Computed values

## Ge2 Si1 Sn1(100) slab (C2/m, #12), film thickness: 20.5 Å, termination: H
AM05 results
electron affinity: 4.16 eV

## NaNO2 (Imm2), (110) surface, 6.1 Å film
PBE results
ionization energy: 5.78 eV

## Hf2TaNbC4 (C2/m), (010) surface, 8.1 Å film
PET-OMat-S (machine-learned potential) results
surface energy: 3.14 J/m2

## C5 Hf2 Si3 (Cm, #8), vanadium-on-Hf substitution (site 1 of 2), substitution level 1/6
PBE results
remark: doubtful: it relaxed to a cell whose proportions differ from the given one's by over 8%
calculated widest gap near the Fermi level: 0.357 eV
calculated gap between filled and empty levels: 0.000 eV

## Bi2Sb2SeSTe4 (Cm), sheet, 2 layers
PBE+D3(BJ) results
mean distance to the nearest neighbour: 2.935 Å
height between the outermost atoms: 17.22 Å
mean spacing of the layers: 9.846 Å

## Ge1 Ni2 Si1(001) slab (P21, #4), 13.8 Å thick film
PBEsol results
work function: 4.59 eV

## Au, (311) film, about 12 Å thick, with Co for the outermost Au
PBE results
mean distance to the nearest neighbour: 2.718 Å
height between the outermost atoms: 10.38 Å
distance from a replaced site to the nearest atom of the rest of the film: 2.608 Å

## Al1 Ga1 In1 O6 Sc1 (R3, #146)
LDA results
hole mass (harmonic mean over directions): 1.632 m_e
shear modulus (Hill average): 91.07 GPa
Young's modulus (Hill average): 236.9 GPa
elastic constant C11: 373.1 GPa
elastic constant C12: 183.0 GPa
elastic constant C13: 116.2 GPa